First-principles data

Crystal & Case & Theory & Remark & Adsorption energy before reaction (negative if bound) [eV] & Reaction energy (from the separated reactants to the separated products) [eV] & Reaction energy (from the separated reactants to the adsorbed products, before desorption) [eV] & Desorption energy of the gaseous product [eV] \\
\hline
α-cristobalite SiO2(101) with 4.9 single silanols per nm² & etch step (*O)TiF3 + H2O(g) → *OH + TiF3(OH)(g) (H2O breaking the last Ti-O back bond; once the site has reacted with 2 HF; Ti in place of the reacting Si atom; the site also has a dative bond to *OH), 1.63 nm² cell & HSE06-D3(BJ)//r2SCAN+rVV10 with a ωB97M-V cluster correction & not checked against measurements & -0.56 & 0.86 & -0.25 & 1.12 \\
Si(001)-2×1 with H termination & reaction Si(SiH3)4(g) + H* → Si(SiH3)3* + SiH4(g) (exchange with a surface group; the two bonds swap partners) at a surface Si atom, 2.36 nm² cell & HSE06-D3(BJ)//r2SCAN+rVV10 with a ωB97M-V cluster correction & not checked against measurements & -0.73 & -0.79 & -0.85 & 0.06 \\
Ge(100)-(2×1), with one H on each dimer atom & reaction Ge-H* + Si2Cl6 → Ge-Cl* + SiH(SiCl3)Cl2 (ligand's swap with surface hydrogen; SiCl3 = trichlorosilyl), 1.28 nm² cell & HSE06-D3(BJ)//r2SCAN+rVV10 & not checked against measurements & -0.75 & 0.11 & -0.60 & 0.71 \\